First-principles data

formula, symmetry, case, theory, remark, result
HfPdSi, Pnma, "As_Si defect, 25% As-doped", revPBE, -, calculated HOMO-LUMO gap 0.000 eV
TaTe4, C2/c, "Bi substituting for Ta, 1 in 6", PW91, -, calculated HOMO-LUMO gap 0.000 eV
marcasite-type RuSb2, Pnnm, "Sn substituting for Sb, 1 in 16", r2SCAN, -, calculated HOMO-LUMO gap 0.000 eV
HfSe₈Ti₂Zr, Pmm2, "In_Ti defect (site 1 of 2), 1/4 substitution", r2SCAN, -, calculated HOMO-LUMO gap 0.000 eV
rhombohedral barium titanate, -, "N_O defect, 16.7% N-doped", HSE03, -, calculated HOMO-LUMO gap 0.385 eV; total spin magnetic moment of the cell 1 μB; largest single-site spin moment (m_max) 0.568 μB
Hg₅STe₄, Imm2, "Bi_Te defect (site 1 of 2), 12.5% Bi-doped", PBEsol, -, calculated HOMO-LUMO gap 0.000 eV
tsumoite (bismuth monotelluride), -, "Sb_Bi defect (site 1 of 3), 1/18 substitution", HSE06@PBE, -, calculated HOMO-LUMO gap 0.092 eV
MgSeTe₂Zn₂, Cm, "Cl_Se defect (next to 1 Mg and 3 Zn), 25% Cl-doped", r2SCAN, -, calculated HOMO-LUMO gap 0.000 eV
Pt3S4Se2, P-3m1, "Bi substituting for Pt (next to 3 S and 3 Se), 8.33% Bi", optB88-vdW, -, calculated HOMO-LUMO gap 0.000 eV
Si₃Sn, P3̄m1, -, WC, -, calculated HOMO-LUMO gap 0.000 eV
KCdSb, P4/nmm, "Ge substituting for Sb, 1 in 8", PBEsol, -, calculated HOMO-LUMO gap 0.000 eV
defect chalcopyrite Al₂CdTe₄, -, "V_Al⁰ defect (site 1 of 2), supercell size: 35 atoms", HSE06, -, calculated HOMO-LUMO gap 1.120 eV; total spin magnetic moment of the cell 1 μB; largest single-site spin moment (m_max) 0.271 μB
As₂In₄PSb, Pmm2, -, r2SCAN+D3(BJ)-ATM, -, calculated HOMO-LUMO gap 0.000 eV
PdSeS, P21/c, "neutral Se vacancy, 24-atom cell", TASK, -, calculated HOMO-LUMO gap 0.000 eV
SnSi5C6, P3m1, "neutral C interstitial, 36-atom cell", LDA, -, calculated HOMO-LUMO gap 0.068 eV
Ge₅Si, Cm, "V_Ge⁰ defect (next to 2 Ge and 2 Si), supercell size: 30 atoms", HSE06, -, calculated HOMO-LUMO gap 0.000 eV
Ge₉Si, Cm, "V_Ge⁰ defect (site 5 of 9), supercell size: 30 atoms", mBJ, -, calculated HOMO-LUMO gap 0.000 eV
AsAuK₅P, P6₃mc, "V_As⁰ defect, supercell size: 32 atoms", LDA, "doubtful: the moment doesn't fit the electron count, so bands are partly filled on this k-mesh", calculated HOMO-LUMO gap 0.000 eV
WMoTe4, Pmma, "neutral Mo vacancy, 24-atom cell", rev-vdW-DF2, -, calculated HOMO-LUMO gap 0.000 eV
Al₄SSe₂Te, P3m1, "As_Se defect (site 2 of 2), 1/8 substitution", PBEsol0, -, calculated HOMO-LUMO gap 0.000 eV
tellurium-I, -, "Bi_Te defect, 1/27 substitution", PBE+D4, -, calculated HOMO-LUMO gap 0.000 eV
In3As2Sb, Pm, "Ge substituting for Sb (site 1 of 2), 1 in 4", r2SCAN, -, calculated HOMO-LUMO gap 0.000 eV
Mg₇S₆Se, Imm2, "Sb_S defect (site 2 of 3), 16.7% Sb-doped", r2SCAN, -, calculated HOMO-LUMO gap 0.000 eV
GeSi₅, P3m1, "Siᵢ⁰ defect, supercell size: 24 atoms", PBE, -, calculated HOMO-LUMO gap 0.000 eV
CCa₃Te, Pm3̄m, -, revTPSS, -, calculated HOMO-LUMO gap 0.000 eV
W2S3Se, C2/m, "Bi substituting for W (next to 4 S and 2 Se), 1 in 8", HSE06, "doubtful: the step to a band edge, which was taken from another method's bands, may not hold here", calculated HOMO-LUMO gap 0.000 eV
cobalt triantimonide, Im3̄, "Ni_Co defect, 25% Ni-doped", r2SCAN, "doubtful: the moment doesn't fit the electron count, so bands are partly filled on this k-mesh", calculated HOMO-LUMO gap 0.000 eV
Al₅GaP₄Sb₂, P1, "S_P defect (site 4 of 4), 1/8 substitution", PBEsol, -, calculated HOMO-LUMO gap 0.000 eV
AlN₆Sc₅, C2/m, "Mn_Sc defect (site 1 of 3), 1/15 substitution", LDA, "doubtful: the moment doesn't fit the electron count, so bands are partly filled on this k-mesh", calculated HOMO-LUMO gap 0.000 eV
W2SeTe3, P3m1, "Cl substituting for Te (site 2 of 3), 8.33% Cl", rev-vdW-DF2, -, calculated HOMO-LUMO gap 0.000 eV
As₃Ga₂In₂Sb, R3m, "As_In⁰ defect (next to 3 As and 1 Sb), supercell size: 32 atoms", HSE03, doubtful, calculated HOMO-LUMO gap 0.025 eV
GeSi₉Sn₂, P31m, "Cuᵢ⁰ defect, supercell size: 36 atoms", AM05, -, calculated HOMO-LUMO gap 0.000 eV